First-principles data

Ga2NbVZn4 (P4/mmm) was studied in DFT (r2SCAN), where its shear modulus equals 86 GPa and its Young's modulus equals 214 GPa.
La4O15SrTi4 (P-3c1) was studied in DFT (r2SCAN), where its formation energy equals -3.60 eV/atom.
orthorhombic AlO3Y (temperature: 300, grain: 20) was studied in DFT (r2SCAN), where its lattice thermal conductivity in its best direction at 300 K by the Boltzmann equation in r2SCAN equals 12.53 W/(m K), its mean lattice thermal conductivity with one isotope of each element at 300 K by the Boltzmann equation in r2SCAN equals 11.41 W/(m K), its share of the heat-carrying phonons' scattering that is by four-phonon collisions at 300 K by the Boltzmann equation in r2SCAN equals 3.1 %, its free path beyond which half of the heat is carried at 300 K by the Boltzmann equation in r2SCAN equals 91.3 nm, its lattice thermal conductivity along a at 300 K by the Boltzmann equation in r2SCAN equals 11.72 W/(m K) and its lattice thermal conductivity along b at 300 K by the Boltzmann equation in r2SCAN equals 9.90 W/(m K). Experiment gives it a thermal conductivity of 11 W/(m K) (orthorhombic).
N4Sc3Ta (Pm-3m) was studied in DFT (r2SCAN), where its density equals 7.04 g/cm³, its energy above competing phases equals 56 meV/atom, its cohesive energy equals 6.87 eV/atom and its states at Fermi level equals 0.20 per eV per atom.